Simulation summary

| compound | method | remark | result |
|---|---|---|---|
| one adsorbed titanium atom at a step with a triangular microfacet (B type) on the (111) surface of gold | r²SCAN+rVV10 | this method missed its lab check on barriers; a lower site may have been missed; the adatom is metastable, as it's lower once it enters or rearranges the surface | migration barrier on the upper terrace, by hopping 0.143 eV; ledge diffusion barrier, hopping at the foot of the step 0.370 eV; activation energy for hopping down over the step edge, starting at the upper edge 0.501 eV; ΔE_ES for the hopping mechanism, E_TS(descent) − E_TS(terrace) 0.357 eV |
| isolated Au adatom at a close-packed step edge of Ag(100) | GGA-PBEsol | the same calculation in r2SCAN+rVV10 missed its lab check on barriers | migration barrier on the upper terrace, by hopping 0.657 eV; ledge diffusion barrier, hopping at the foot of the step 0.395 eV; activation energy for hopping down over the step edge, starting at the upper edge 0.786 eV; ΔE_ES for the hopping mechanism, E_TS(descent) − E_TS(terrace) 0.179 eV; step-descent barrier by exchange, from the upper step edge 0.560 eV; ΔE_ES for the exchange mechanism, E_TS(descent) − E_TS(terrace) -0.047 eV |